Relaxed structures from a DFT study of an ordered monolayer of the amine C18H39N (R-NH2 → RNH2*, R = octadecyl) on bare RuO2(110)

They can include metastable forms, forms that only their symmetry keeps from distorting, and reference structures, such as a clean host or a free molecule. Many lattices were held, and may come from another functional. Learned potentials proposed many of the starting structures, and made any amorphous part.

A slab (36 C, 78 H, 2 N, 36 O and 18 Ru atoms), relaxed in rev-vdW-DF2 with the first 18 atoms held:
170
Lattice="-1.5952 8.7116 0 -6.1137 -3.4846 0 0 0 54" pbc="T T F"
O 0 0 1
O -2.569 1.742 1
O -5.139 3.484 1
O -6.316 -1.017 2.229
Ru -4.341 -0.871 2.229
O -2.367 -0.726 2.229
Ru -1.285 0.871 2.229
O -4.937 1.017 2.229
Ru -3.854 2.613 2.229
O -2.772 4.21 2.229
Ru -6.424 4.356 2.229
Ru -0.797 4.356 2.229
O -5.341 5.952 2.229
Ru -3.367 6.098 2.229
O -1.393 6.244 2.229
O 0 0 3.457
O -2.569 1.742 3.457
O -5.139 3.484 3.457
O -4.351 -0.891 4.13
O -0.815 4.344 4.131
O -3.372 6.077 4.132
Ru -5.647 -0.002 5.343
Ru -4.645 6.944 5.346
O -1.977 -0.157 5.364
O -4.552 1.589 5.367
Ru -2.58 1.727 5.398
O -0.608 1.87 5.402
O -7.116 3.333 5.39
Ru -5.146 3.468 5.426
O -3.178 3.615 5.406
Ru -2.09 5.216 5.365
O -5.748 5.349 5.425
Ru -1.608 8.698 5.426
O -4.344 -0.879 6.536
O -6.911 0.879 6.602
O -3.354 6.101 6.608
O -2.607 1.685 7.317
O -5.176 3.416 7.379
O -1.663 8.638 7.374
Ru -4.401 -0.931 8.401
O -6.35 -1.073 8.528
Ru -0.806 4.296 8.542
O -5.402 5.91 8.497
O -2.458 -0.792 8.648
O -4.948 0.948 8.611
O -2.776 4.169 8.578
Ru -6.481 4.285 8.63
Ru -3.428 6.032 8.554
Ru -1.392 0.847 8.671
Ru -3.823 2.531 8.667
O -1.453 6.16 8.691
O -0.053 -0.023 9.747
O -5.141 3.445 9.76
O -2.545 1.761 9.987
H -4.85 5.564 10.611
H -4.899 -0.099 10.734
H -1.496 3.136 10.707
N -0.84 3.951 10.697
N -3.852 5.809 10.677
H -3.422 4.947 11.039
H -2.228 -0.835 11.072
H -1.297 4.754 11.14
H -1.522 6.857 11.352
C -5.702 0.165 11.454
H -5.263 2.255 11.607
C -3.649 6.939 11.622
H -5.867 -0.723 12.09
H -3.135 1.073 12.114
C -2.242 6.916 12.188
C -5.262 1.373 12.276
H -0.432 0.33 12.358
H -4.392 6.877 12.438
H -5.896 4.519 12.788
H -2.119 6.011 12.82
C -3.878 1.241 12.915
H -3.541 3.372 13.021
C -1.925 8.157 13.014
H -6.018 1.558 13.064
H -3.846 0.361 13.588
H -1.342 2.285 13.551
C -6.635 4.624 13.608
C -3.491 2.497 13.703
H -4.767 -1.955 13.843
H -1.073 -0.441 13.827
H -6.529 3.709 14.224
C -2.102 2.436 14.342
H -4.144 5.619 14.313
H -4.246 2.69 14.489
H -1.827 4.578 14.528
C -6.294 5.84 14.462
H -5.708 0.015 14.986
H -2.037 1.54 14.99
C -4.91 5.76 15.101
C -1.745 3.676 15.167
H -5.462 -2.753 15.256
H -3.043 -0.818 15.312
H -4.852 4.852 15.733
H -2.41 6.803 15.743
C -6.461 0.141 15.787
C -4.557 6.984 15.939
H -6.195 2.28 15.995
H -2.498 3.811 15.967
H -6.377 -0.765 16.42
H -3.956 1.203 16.431
C -6.108 1.372 16.625
C -3.16 6.919 16.55
H -3.713 -1.604 16.743
H -1.308 0.343 16.773
C -4.706 1.316 17.238
H -6.778 4.487 17.191
H -3.074 6.007 17.172
C -1.217 -0.569 17.395
H -6.856 1.495 17.431
H -4.45 3.453 17.468
H -4.617 0.403 17.859
H -2.204 2.377 17.886
C -7.526 4.598 18.001
C -4.356 2.539 18.087
H -5.677 -1.978 18.228
H -1.965 -0.456 18.203
H -1.32 7.169 18.62
C -2.952 2.487 18.695
H -5.031 5.648 18.656
C -5.585 -2.891 18.848
H -5.102 2.649 18.897
H -2.7 4.625 18.926
H -2.857 1.574 19.316
H -6.566 0.084 19.352
C -2.606 3.711 19.545
C -5.782 5.764 19.461
H -3.931 -0.811 19.674
H -0.223 0.704 19.654
H -5.694 4.854 20.086
H -3.289 6.843 20.142
C -1.206 3.659 20.158
C -3.849 -1.72 20.303
H -7.081 2.309 20.427
H -3.356 3.82 20.352
H -4.835 1.224 20.846
H -1.108 2.736 20.762
C -4.054 6.944 20.937
C -6.986 1.385 21.032
H -4.61 -1.601 21.097
H -2.255 0.369 21.172
H -3.966 6.029 21.555
H -1.588 8.051 21.642
C -5.588 1.331 21.651
C -2.15 -0.541 21.794
H -1.626 4.96 21.837
H -5.349 3.47 21.889
H -5.498 0.417 22.271
H -3.104 2.4 22.277
C -2.356 8.158 22.432
C -5.246 2.554 22.504
H -2.917 -0.452 22.587
H -0.576 1.592 22.612
C -3.838 2.501 23.098
H -5.997 5.825 23.113
H -2.254 7.262 23.075
C -0.464 0.7 23.258
H -5.988 2.655 23.319
H -3.567 4.651 23.367
H -3.736 1.584 23.706
C -5.184 -2.791 23.884
C -3.486 3.719 23.951
H -1.228 0.804 24.05
H -2.456 3.656 24.338
H -4.987 -1.865 24.447
H -6.66 5.074 24.579
H -4.165 3.813 24.814

A slab (36 C, 78 H, 2 N, 36 O and 18 Ru atoms), relaxed in rev-vdW-DF2 with the first 18 atoms held:
170
Lattice="-1.5952 8.7116 0 -6.1137 -3.4846 0 0 0 54" pbc="T T F"
O 0 0 1
O -2.569 1.742 1
O -5.139 3.484 1
O -6.316 -1.017 2.229
Ru -4.341 -0.871 2.229
O -2.367 -0.726 2.229
Ru -1.285 0.871 2.229
O -4.937 1.017 2.229
Ru -3.854 2.613 2.229
O -2.772 4.21 2.229
Ru -6.424 4.356 2.229
Ru -0.797 4.356 2.229
O -5.341 5.952 2.229
Ru -3.367 6.098 2.229
O -1.393 6.244 2.229
O 0 0 3.457
O -2.569 1.742 3.457
O -5.139 3.484 3.457
O -4.324 -0.857 4.129
O -6.899 0.888 4.131
O -3.361 6.117 4.13
Ru -5.603 0.003 5.344
Ru -2.089 5.246 5.346
Ru -6.104 -3.47 5.42
Ru -3.049 -1.73 5.359
O -1.961 -0.126 5.414
O -4.526 1.617 5.417
Ru -2.558 1.757 5.42
O -0.587 1.896 5.369
O -7.103 3.359 5.411
Ru -5.133 3.5 5.42
O -3.164 3.638 5.376
O -5.73 5.382 5.371
O -6.905 0.873 6.539
O -4.335 -0.879 6.602
O -3.373 6.109 6.6
O -6.059 -3.407 7.356
O -2.513 1.816 7.359
O -5.091 3.579 7.358
Ru -6.858 0.96 8.405
Ru -4.282 -0.765 8.54
O -4.904 1.108 8.482
Ru -3.301 6.174 8.539
O -1.336 6.306 8.511
O -6.256 -0.911 8.64
O -2.314 -0.661 8.565
Ru -3.795 2.708 8.629
O -2.702 4.299 8.6
Ru -1.223 0.953 8.651
Ru -6.368 4.458 8.656
O -5.277 6.062 8.707
O -2.548 1.787 9.8
O -5.13 3.499 9.788
O -1.611 8.691 9.847
H -4.303 0.751 10.589
N -4.223 -0.274 10.663
H -1.772 4.582 10.735
N -3.002 6.32 10.693
H -2.467 7.216 10.7
H -3.273 -0.4 11.035
H -6.167 -0.984 11.054
H -3.918 6.471 11.129
H -6.05 5.905 11.401
C -2.298 5.243 11.454
C -5.23 -0.818 11.609
H -4.131 4.14 11.592
H -2.348 2.489 12.061
H -1.527 5.699 12.099
C -4.745 -2.119 12.216
C -3.294 4.417 12.262
H -5.431 -0.073 12.403
H -0.576 0.488 12.419
H -3.849 -1.918 12.841
C -2.72 3.138 12.876
H -6.552 3.945 12.888
H -4.647 2.173 13.035
C -5.814 -2.795 13.065
H -3.713 5.055 13.065
H -2.967 0.378 13.533
H -1.854 3.375 13.527
C -3.779 2.385 13.692
C -6.918 4.616 13.69
H -6.16 -2.106 13.86
H -2.75 7.173 13.88
C -3.29 1.081 14.328
H -6.038 4.825 14.33
H -1.025 5.406 14.395
H -4.166 3.049 14.49
C -1.872 7.395 14.52
H -5.258 0.214 14.623
H -2.382 1.283 14.93
H -3.562 -1.609 15.08
C -4.343 0.409 15.217
C -1.383 6.106 15.175
H -2.243 8.085 15.302
H -3.344 5.221 15.403
H -6.612 2.845 15.803
C -3.878 -0.896 15.867
H -1.658 3.416 15.874
H -4.651 1.119 16.009
C -2.45 5.423 16.026
H -5.855 -1.741 16.138
H -2.973 -0.701 16.475
H -5.768 5.138 16.594
C -4.946 -1.556 16.745
C -1.978 4.121 16.666
H -2.788 6.12 16.817
H -3.954 3.278 16.93
H -1.074 4.317 17.276
H -2.296 1.436 17.362
C -6.09 5.842 17.387
H -5.256 -0.848 17.538
C -3.044 3.458 17.537
H -1.957 8.484 17.628
H -5.19 6.027 18.006
H -6.406 3.156 18.082
C -2.586 2.144 18.164
C -7.168 5.177 18.246
H -3.351 4.16 18.337
H -4.566 1.324 18.464
H -1.665 2.32 18.754
H -2.9 -0.528 18.884
C -6.722 3.858 18.879
H -5.889 -2.834 19.043
C -3.645 1.497 19.055
H -2.593 6.507 19.128
H -5.819 4.035 19.497
H -0.95 4.651 19.56
C -3.192 0.18 19.684
C -1.686 6.679 19.74
H -3.932 2.206 19.856
H -5.17 -0.65 19.97
H -2.274 0.355 20.278
C -1.239 5.357 20.364
H -5.073 6.232 20.425
H -1.994 7.378 20.542
C -4.256 -0.466 20.57
H -3.222 4.536 20.666
H -6.432 2.042 20.956
H -1.569 2.675 21.047
C -3.804 -1.776 21.216
C -2.297 4.702 21.253
H -5.785 -2.615 21.444
H -4.557 0.249 21.36
H -2.909 -1.588 21.841
C -1.837 3.377 21.861
H -5.706 4.258 21.906
C -4.886 -2.439 22.068
H -2.579 5.4 22.065
H -3.805 2.541 22.212
H -0.903 3.544 22.431
H -2.095 0.715 22.554
C -6.041 4.953 22.701
C -2.869 2.719 22.776
H -5.206 -1.74 22.864
H -1.91 7.599 22.893
H -5.153 5.131 23.338
C -2.376 1.401 23.375
H -6.36 2.244 23.354
C -7.134 4.276 23.531
H -3.137 3.417 23.592
H -4.33 0.499 23.745
H -1.445 1.589 23.939
C -6.688 2.947 24.138
C -3.394 0.717 24.285
H -7.46 4.962 24.334
H -3.005 -0.235 24.679
H -1.388 5.948 24.702
H -5.84 3.089 24.827
H -3.651 1.356 25.146

A slab (18 C, 39 H, 1 N, 24 O and 12 Ru atoms), relaxed in rev-vdW-DF2 with the first 12 atoms held:
94
Lattice="0.9744 6.9692 0 -5.1393 3.4846 0 0 0 54" pbc="T T F"
O 0 0 1
O -2.569 1.742 1
Ru -1.285 0.871 2.229
O -0.202 2.467 2.229
Ru -3.854 2.613 2.229
O -2.772 4.21 2.229
Ru -0.797 4.356 2.229
Ru -3.367 6.098 2.229
O -1.393 6.244 2.229
O -3.962 7.986 2.229
O 0 0 3.457
O -2.569 1.742 3.457
O -0.799 4.355 4.131
O -3.365 6.101 4.123
Ru -2.093 5.236 5.346
Ru -4.64 6.961 5.344
Ru -2.569 1.747 5.411
O -0.597 1.88 5.393
O -3.173 3.629 5.393
O -0.996 6.833 5.399
Ru 0.972 6.969 5.434
O -3.566 8.574 5.397
O -0.79 4.356 6.547
O -3.369 6.102 6.597
O -2.569 1.758 7.35
O -5.135 3.495 7.385
Ru -0.788 4.38 8.42
Ru -3.361 6.095 8.543
O -0.207 2.512 8.605
O -2.732 4.219 8.584
O -1.399 6.25 8.554
O -3.97 7.979 8.608
Ru -1.313 0.906 8.664
Ru -3.823 2.608 8.67
O -5.115 3.538 9.745
O -1.625 8.68 9.919
H -0.703 5.277 10.592
N -3.47 6.027 10.695
H -4.469 5.828 10.842
H -3.282 6.994 10.998
H -2.805 4.067 11.125
C -2.666 5.084 11.526
C -1.2 5.49 11.565
H -1.121 6.591 11.655
H -3.634 8.855 11.74
H -0.35 3.728 12.503
H -3.076 5.091 12.555
C -0.385 4.823 12.668
C -4.107 8.883 12.741
H -2.31 1.754 12.81
H -4.176 9.963 12.98
H -3.139 7.113 13.537
H -0.891 4.957 13.645
C -3.205 8.195 13.763
C -1.795 8.785 13.817
H 0.016 1.655 13.936
H -2.835 2.895 14.055
H -0.833 7.014 14.606
C -0.9 8.092 14.844
H -3.669 8.255 14.768
C -0.467 1.71 14.934
H -2.828 5.048 15.077
H -0.53 2.788 15.178
H -4.649 3.415 15.712
H -1.38 8.146 15.842
C -4.722 4.491 15.963
C -3.318 5.086 16.07
H -0.537 4.934 16.209
H -3.391 6.16 16.326
H -2.36 3.303 16.837
H -0.075 1.049 16.955
C -2.433 4.377 17.095
C -1.028 4.972 17.202
H -3.377 8.282 17.359
H -1.101 6.046 17.458
H -0.073 3.188 17.971
H -2.921 4.414 18.089
C -0.147 4.262 18.229
C -3.882 8.34 18.344
H -1.115 8.205 18.52
H -3.957 9.419 18.578
H -0.642 4.298 19.219
H -2.945 6.57 19.164
C -3.015 7.65 19.398
C -1.607 8.234 19.513
H -4.921 4.586 19.661
H -2.647 2.337 19.783
H -0.669 6.436 20.254
H -3.518 7.713 20.383
C -0.729 7.505 20.531
C -0.295 1.121 20.637
H -0.324 2.172 20.968
H -4.812 4.045 21.353
H -1.219 7.535 21.521

A slab (18 C, 39 H, 1 N, 24 O and 12 Ru atoms), relaxed in rev-vdW-DF2 with the first 12 atoms held:
94
Lattice="5.1393 -3.4846 0 3.544 5.2269 0 0 0 54" pbc="T T F"
O 2.57 -1.742 1
O 0 0 1
Ru 3.855 -2.614 2.229
O 4.937 -1.017 2.229
Ru 1.285 -0.871 2.229
O 2.367 0.725 2.229
Ru 4.342 0.871 2.229
O 6.316 1.017 2.229
Ru 1.772 2.613 2.229
O 3.747 2.759 2.229
O 2.57 -1.742 3.457
O 0 0 3.457
O 4.35 0.88 4.127
O 1.778 2.623 4.134
Ru 3.071 1.743 5.349
Ru 5.144 -3.476 5.43
Ru 2.574 -1.732 5.41
O 4.546 -1.595 5.385
Ru 5.623 0.012 5.351
O 1.974 0.149 5.381
O 6.72 1.61 5.41
O 4.146 3.354 5.408
O 4.338 0.871 6.593
O 1.777 2.609 6.566
O 2.591 -1.693 7.348
O 0.037 0.046 7.384
Ru 6.933 -0.822 8.452
Ru 4.375 0.916 8.529
O 6.338 1.053 8.529
O 4.972 -0.962 8.612
O 2.406 0.792 8.647
O 3.756 2.79 8.571
Ru 3.853 -2.552 8.654
Ru 1.339 -0.844 8.672
O 5.158 -3.443 9.737
O 6.098 3.467 9.923
H 6.964 -0.077 10.635
N 4.467 1.072 10.674
H 5.049 1.921 10.819
H 4.538 -1.001 11.028
H 3.507 1.31 10.952
C 4.94 -0.088 11.488
C 6.458 -0.148 11.631
H 3.936 4.464 11.841
H 6.709 -1.141 12.048
H 6.821 1.946 12.091
H 4.506 -0.013 12.501
C 7.029 0.951 12.531
C 3.391 4.319 12.792
H 2.306 0.419 13.018
H 3.629 3.298 13.15
H 5.112 -2.365 13.54
H 6.487 0.912 13.497
C 0.33 0.11 13.827
C 1.849 0.142 13.989
H 2.218 -0.88 14.207
H 4.277 1.529 14.256
H 8.545 1.635 14.807
H 1.928 2.116 14.885
C 2.325 1.099 15.083
C 3.847 1.168 15.21
H 4.249 0.145 15.357
H 6.244 2.579 15.466
H 1.89 0.788 16.052
H 3.906 3.083 16.219
C 4.334 2.068 16.346
C 5.858 2.168 16.419
H 6.287 1.149 16.505
H 4.695 -1.623 16.674
H 3.941 1.69 17.309
H 2.364 -1.191 17.513
C 4.339 -2.07 17.622
C 6.361 3.025 17.58
H 4.792 -3.081 17.668
H 6.707 -0.591 17.898
H 6.002 2.597 18.535
C 4.847 -1.236 18.798
C 6.367 -1.084 18.829
H 4.381 -0.231 18.763
H 1.695 1.396 18.827
H 3.583 3.848 19.123
H 4.505 -1.694 19.746
C 6.873 -0.294 20.036
H 6.393 0.705 20.043
H 3.734 2.363 20.072
C 3.253 3.362 20.062
H 2.074 -0.366 20.341
H 6.544 -0.797 20.966
H 8.406 1.684 21.246
C 1.731 -0.873 21.258
H 5.787 3.378 21.305
C 3.756 4.177 21.254
H 2.07 -0.276 22.119
H 3.435 3.686 22.191

A slab (18 C, 39 H, 1 N, 24 O and 12 Ru atoms), relaxed in rev-vdW-DF2 with the first 12 atoms held:
94
Lattice="0.9744 6.9692 0 -5.1393 3.4846 0 0 0 54" pbc="T T F"
O 0 0 1
O -2.569 1.742 1
Ru -1.285 0.871 2.229
O -0.202 2.467 2.229
Ru -3.854 2.613 2.229
O -2.772 4.21 2.229
Ru -0.797 4.356 2.229
Ru -3.367 6.098 2.229
O -1.393 6.244 2.229
O -3.962 7.986 2.229
O 0 0 3.457
O -2.569 1.742 3.457
O -0.798 4.352 4.124
O -3.367 6.099 4.131
Ru 0.476 3.491 5.346
Ru -2.07 5.219 5.345
Ru 0.001 0.002 5.435
O -0.601 1.881 5.399
O -3.17 3.624 5.397
O -0.992 6.828 5.393
O -3.57 8.574 5.394
Ru -1.598 8.71 5.41
O -3.364 6.091 6.548
O -0.801 4.357 6.597
O -1.607 8.705 7.349
O 0.968 6.961 7.388
Ru -3.384 6.08 8.421
Ru -0.79 4.352 8.544
O -0.208 2.471 8.554
O -2.763 4.218 8.61
O -1.435 6.233 8.609
O -3.955 7.947 8.585
Ru -0.352 7.856 8.666
Ru -2.858 9.554 8.672
O 0.939 6.93 9.743
O -2.548 1.783 9.927
H -4.163 5.678 10.592
N -0.765 4.476 10.697
H -0.956 5.477 10.846
H -1.591 3.938 10.999
H -3.838 8.08 11.128
C 0.411 4.084 11.527
H -0.407 2.085 11.645
C -4.554 6.056 11.564
H -3.454 3.585 11.748
H -2.606 5.917 12.511
H 0.25 4.458 12.557
C -3.652 4.017 12.749
C -3.638 5.547 12.672
H -1.51 8.469 12.817
H -4.681 3.686 12.991
H -1.648 3.77 13.541
H -3.953 5.97 13.646
C -2.707 1.905 13.825
C -2.678 3.433 13.77
H -0.557 6.343 13.94
H -2.759 8.537 14.069
H -0.702 1.662 14.605
C -1.729 1.328 14.849
H -2.902 3.844 14.775
C -0.781 6.772 14.938
H 0.376 4.242 15.078
H -1.806 6.434 15.186
H -3.911 10.021 15.708
H -1.95 1.754 15.848
C 0.202 6.208 15.963
C 0.168 4.684 16.072
H -3.802 5.64 16.201
H -0.856 4.356 16.336
H -2.956 7.936 16.826
H -0.013 6.651 16.956
C -3.98 7.607 17.09
C -4.013 6.082 17.195
H -2.82 3.555 17.341
H 0.102 2.269 17.456
H -1.999 5.854 17.955
H -4.187 8.046 18.085
C -3.023 5.524 18.217
C -3.054 4 18.329
H -1.914 1.479 18.483
H -4.083 3.67 18.568
H -1.058 3.778 19.137
H -3.234 5.97 19.209
C -2.087 3.444 19.375
C -2.113 1.919 19.481
H 0.043 6.345 19.595
H -2.158 8.556 19.757
H -0.091 1.701 20.203
H -2.325 3.884 20.363
C -1.104 1.362 20.486
C -0.155 6.806 20.578
H -1.14 6.444 20.914
H 0.601 6.427 21.283
H -1.304 1.798 21.482
